Computed values

orthorhombic CdMgO2 (space group Pmmn) | optB88-vdW | formation energy per atom: -2.26 eV per atom
orthorhombic AgCu (space group Pmmn), keeping the AuAg lattice | LDA | DOS within ~0.2 eV of EF: 0.288 states/eV per atom | Fermi-surface average of vF: 10.59 10⁵ m/s
tetragonal Rh2LaCa (space group P4/mmm) | HSE03+SOC | computed band gap: 0.00 eV
tetragonal Ga2Cr5Hf (space group P-4m2) | PBEsol (remark: without LO-TO splitting) | maximum zone-center phonon frequency (no LO-TO splitting): 346 cm-1
tetragonal Zr2CO (space group P4/mmm) | HSE06 | computed band gap: 0.00 eV
trigonal ZnAt2 (space group P-3m1) | LDA (VWN) | electron effective mass m*: 0.10 m_e
trigonal Na3HCl2 (space group P-3m1) | GAM | electron effective mass m*: 0.43 m_e
tetragonal InCuBe2S4 (space group I-42m) | PBEsol | hole effective mass mh* harmonically averaged over directions: 0.482 m_e | Hill shear modulus: 40.79 GPa | modulus of elasticity (Hill average): 105.8 GPa | c11: 120.2 GPa | c12: 64.62 GPa
tetragonal AlZnPt2Sr (space group I-4m2) | LAK | V/N: 20.5 Å³/atom
SrCuSi (space group P63/mmc) | r2SCAN | lowest Γ-point phonon frequency excluding acoustic modes (imaginary reported as negative): 83.96 cm-1
cubic InMn3C (space group Pm-3m) | HSE06 | net spin moment: 2.37 μB per atom
monoclinic ScBr2I (space group C2/m) | LDA (remark: doubtful: it includes the strain energy of another functional's geometry) | formation energy per atom: -1.91 eV per atom
GeSi3C6 (space group Cm), at 5 GPa | LDA | DOS within ~0.2 eV of EF: 0.143 states/eV per atom
orthorhombic AgGeNO (space group Pmmn) | PBEsol | computed band gap: 0.00 eV
Zn2ZrO4 (space group Imma) | PBEsol+U | computed band gap: 2.43 eV
monoclinic Sc4La4SeS (space group C2/m) | r2SCAN | avg. NN distance at the Sc site (3 neighbors): 2.954 Å
Ti2VAl2 (space group Amm2) | AM05 (remark: doubtful: it includes the strain energy of another functional's geometry) | formation energy per atom: -0.25 eV per atom
orthorhombic ScLuCsF7 (space group Amm2) | r2SCAN | lattice parameter a: 4.227 Å | lattice parameter b: 6.702 Å | unit-cell edge length c: 11.20 Å | ρ: 5.084 g cm⁻³ | mean nearest-neighbour (NN) spacing: 2.193 Å
tetragonal Cu2AgSbTe4 (space group I-42m), under 4 GPa pressure | PBEsol (remark: without LO-TO splitting) | maximum zone-center phonon frequency (no LO-TO splitting): 214 cm-1
B19 PtTi (space group Pmma) | r2SCAN+rVV10 | DOS within ~0.2 eV of EF: 0.852 states/eV per atom | Fermi-surface average of vF: 3.747 10⁵ m/s
Sc2InAlN4 (space group P3m1) | PBEsol | bulk elastic modulus: 153 GPa
tetragonal Al2ZnCdLa (space group I-4m2) | r2SCAN | room-temperature resistivity: 14.4 μΩ cm
Cd3PClI2 (space group Pm) | EV93 | computed band gap: 1.66 eV
LuScZnIn (space group I4/mmm), +3% biaxial strain in the (110) plane | SG4 | V/N: 21.6 Å³/atom
wurtzite magnesium selenide (space group P63mc), under biaxial strain of +2.4% in the (10-10) plane, other dimensions fixed | HSE06 | computed band gap: 3.44 eV; vs experiment: unstrained MgSe (zinc blende, F-43m): band gap = 4.05 eV (300 K)
monoclinic BiBaAs (space group P21/m) | PBEsol | V/N: 32.4 Å³/atom
tetragonal Mo4C3 (space group I4/mmm) | MS1 | DOS within ~0.2 eV of EF: 0.451 states/eV per atom
CrC (space group Fm-3m), -1.6% biaxial strain in the (110) plane | r2SCAN | ρ: 6.115 g cm⁻³ | mean nearest-neighbour (NN) spacing: 2.036 Å | distance from chromium to the closest atom in its first coordination shell: 2.036 Å | maximum first-shell bond length around chromium: 2.066 Å | lattice strain perpendicular to the (110) planes: 1.316 %
La4NiIr3 (space group Pm) | PBEsol | DOS within ~0.4 eV of EF: 0.951 states/eV per atom | Hill shear modulus: 13.25 GPa | modulus of elasticity (Hill average): 36.27 GPa | highest phonon frequency at q = 0 for the cell used in the calculation: 273.8 cm-1 | E_mix (ref. LaIr and LaNi, both R-3m): -19.94 meV/atom | Poisson's ratio (Voigt–Reuss–Hill average): 0.369
HfPt2Se4Te2 (space group P-3m1) | optB88-vdW (remark: doubtful: it includes the strain energy of another functional's geometry) | formation energy per atom: -0.68 eV per atom
Pb3ZnSe2Te2 (space group Amm2) | PBEsol (remark: without LO-TO splitting) | maximum zone-center phonon frequency (no LO-TO splitting): 161 cm-1
trigonal Ta2PbBa3O9 (space group P-3m1) | HSE06 | ρ: 7.843 g cm⁻³ | mean nearest-neighbour (NN) spacing: 2.171 Å | lattice parameter a: 5.921 Å | unit-cell edge length c: 7.846 Å | avg. NN distance at the Pb site (6 neighbors): 2.454 Å